Task: estimate the r2SCAN+rVV10 result for AlNi2Ta (Fm-3m, cubic).
Answer: volume 13.0 Å³ per atom

Q: What does MS2 give for monoclinic O3W (P21/c, monoclinic)?
A: The calculated least direct gap is 1.69 eV.
As measured, it has a smallest direct gap of 3.5 eV (direct optical gap, photoelectrochemical).